Simulation summary

When a slab model of the tetragonal HfO2 (112) surface (P42/nmc, free-standing, 8 cation layers) (planes indexed in a 3.6 × 3.6 × 5.2 Å lattice, strained by -3% along both in-plane axes, bare surfaces) is calculated with one-shot HSE06 on r2SCAN+rVV10 orbitals and geometries (remark: not checked against measurements), the energy of the equally strained crystal that it was cut from relative to the bulk monoclinic (P21/c) phase without strain is 218.9 meV per cation.
When an O atom (bonded to N, and to Mo of the surface) of intact adsorbed NO on Mo(110), with half a layer of O in threefold hollows (2×1) (coverage 0.89 per nm²) is calculated with PBEsol ΔSCF on r2SCAN+rVV10 geometries (remark: not checked against measurements; a bond of the surface opens), the core-level O 1s binding-energy shift (relative to O bonded to 2 H in gaseous H2O, after adding the adsorbate-free surface's work function) is -3.59 eV.
We ran HSE06 on r2SCAN geometries on an O atom (bonded to 2 In and 2 Zn; 2.95 Å from the defect) at an O vacancy holding one H (charge -1; as H on metal; the missing O was bonded to 1 In and 2 Ga; nearest metals Ga at 1.6 Å, In at 2.3 Å, Ga at 2.6 Å, Zn at 3.5 Å and Ga at 3.5 Å) in InGaZnO4 (amorphous, low density, 5.53 g/cm³) (remark: such values missed their lab check; a learned potential made the glass; metals trap two of the electrons, and in HSE06 such forms are almost never as stable as charge +1; includes a lasting rearrangement of the glass) and found that its quadrupole coupling C_Q of ¹⁷O is -4.39 MHz.
When a Zn atom (bonded to 4 O; 3.36 Å from the defect) at an O vacancy (charge +2; the missing O was bonded to 4 Zn; nearest metals Zn at 2.2 Å, Zn at 2.3 Å, Zn at 2.5 Å, Zn at 2.6 Å and Zn at 2.7 Å) in amorphous InGaZnO_x (In/Ga/Zn molar ratio 1/3/6) is calculated with r²SCAN (remark: such values missed their lab check; a learned potential made the glass), the quadrupole coupling C_Q of ⁶⁷Zn is 20.9 MHz and the field-gradient asymmetry η is 0.83.
When the gas-phase reaction SiMe3(NHEt) → SiMe3 + NHEt is calculated with PBE0-D3(BJ) (remark: not checked against measurements), the bond dissociation enthalpy at 298 K is 402.6 kJ/mol and the reaction entropy at 298 K and 1 bar is 175 J/(mol K).
When an ordered monolayer of the alkyne C8H6 (R-C≡CH → RCC* + ½ H2, R = phenyl) on unmodified ruthenium (0001) (3.97 molecules/nm², 2 per cell) is calculated with BEEF-vdW on rev-vdW-DF2 geometries (remark: not checked against measurements), the reaction energy per molecule (from the uncoated surface and the gas, negative if favourable) is -2.24 eV and the work function of the uncoated surface is 5.24 eV.
When chlorotrimethylsilane adsorbed on amorphous Al2O3 surface with an OH density of 7.2 nm⁻² (supercell area of 1.11 nm²) is calculated with r2SCAN+rVV10 (remark: one patch of a glass that a learned potential made; the slab has a lower form), the shortest distance from the molecule's Cl to the surface's H is 2.29 Å and the net Bader charge of the adsorbed molecule is 0.01 e.
When wurtzite-type AlN with indium substituted on 4.17% and lutetium on 4.17% of the cation sites (unstressed, disorder represented by a single Al44In2Lu2N48 quasirandom cell) is calculated with r2SCAN+rVV10 (remark: the same calculation in HSE06 missed its lab check), the calculated band gap (counting any defect levels) is 4.23 eV.